1. LaCoGa₂ intermetallic (Cmmm): r2SCAN occupation n_4s per Ga atom 1.2, band center ε_4s − EF of occupied Ga states -6.32 eV, occupation n_4p per Ga atom 2.3, band center ε_4p − EF of occupied Ga states -2.51 eV
2. V₃NiPt₄ intermetallic (Pmmm): r2SCAN occupation n_3d per V atom 3.8, band center ε_3d − EF of occupied V states -2.15 eV, occupation n_3d per Ni atom 8.8, band center ε_3d − EF of occupied Ni states -1.80 eV, occupation n_5d per Pt atom 8.9, band center ε_5d − EF of occupied Pt states -4.29 eV
3. Ba₃In₈Sn₃ intermetallic (Immm): r2SCAN occupation n_5p per Ba atom 5.9, band center ε_5p − EF of occupied Ba states -14.08 eV, occupation n_5s per In atom 1.2, band center ε_5s − EF of occupied In states -5.50 eV, occupation n_5p per In atom 2.2, band center ε_5p − EF of occupied In states -2.86 eV
4. Y3RuPt2InSn2 (Amm2): r2SCAN occupation n_4d per Y atom 2.0, band center ε_4d − EF of occupied Y states -2.61 eV, occupation n_4d per Ru atom 7.6, band center ε_4d − EF of occupied Ru states -1.78 eV, occupation n_5d per Pt atom 9.0, band center ε_5d − EF of occupied Pt states -3.43 eV
5. Cs₈SI₃Cl₃ (R3̄m): r2SCAN+rVV10 occupation n_5p per Cs atom 6.0, occupied Cs 5p band centre relative to the VBM -8.41 eV, occupation n_3p per S atom 5.4, occupied S 3p band centre relative to the VBM -0.05 eV, occupation n_5p per I atom 5.8, occupied I 5p band centre relative to the VBM -1.98 eV
6. Li₆NpO₆ (lithium neptunium oxide) (R3̄m): r2SCAN+U occupation n_6d per Np atom 1.8, occupied Np 6d band centre relative to the VBM -3.02 eV, occupation n_5f per Np atom 3.5, occupied Np 5f band centre relative to the VBM -1.18 eV, occupation n_2p per O atom 5.0, occupied O 2p band centre relative to the VBM -1.79 eV
7. CrAu₈Ga₂ intermetallic (C2/m): r2SCAN occupation n_4p per Ga atom 2.4, band center ε_4p − EF of occupied Ga states -4.39 eV
8. BaScO(AsO₄) (C2/c): r2SCAN occupation n_4p per As atom 1.2, occupied As 4p band centre relative to the VBM -5.24 eV, occupation n_2p per O atom 5.1, occupied O 2p band centre relative to the VBM -2.53 eV
9. SrRh₂Ga₂ intermetallic (P4/nmm): r2SCAN occupation n_4d per Rh atom 8.6, band center ε_4d − EF of occupied Rh states -2.25 eV, occupation n_4s per Ga atom 1.3, band center ε_4s − EF of occupied Ga states -6.66 eV, occupation n_4p per Ga atom 2.1, band center ε_4p − EF of occupied Ga states -2.84 eV
10. C₉H₁₄N₄O₄ (P2₁): r2SCAN+rVV10 occupation n_2p per N atom 3.6, occupied N 2p band centre relative to the VBM -4.62 eV
11. PbEr2S4 (Pnma): r2SCAN occupation n_6s per Pb atom 2.0, occupied Pb 6s band centre relative to the VBM -6.67 eV, occupation n_6p per Pb atom 1.4, occupation n_5d per Er atom 1.8, occupation n_3p per S atom 4.8, occupied S 3p band centre relative to the VBM -1.77 eV
12. MnPdZnGa (F-43m): r2SCAN occupation n_4s per Ga atom 1.3, band center ε_4s − EF of occupied Ga states -7.45 eV, occupation n_4p per Ga atom 2.9, band center ε_4p − EF of occupied Ga states -3.77 eV